Simulation summary

r2SCAN meta-GGA predicts that Pd₃RhTe₂ in #72 has a ρλ figure of merit along the worst transport axis of 19.4 ×10⁻¹⁶ Ω m².